Calculated properties

r²SCAN run on rhombohedral Ag₆F₁₂P (R3̄, No. 148) finished: average QTAIM charge of Ag = 0.88 e, average QTAIM charge of P = 3.99 e, average QTAIM charge of F = -0.77 e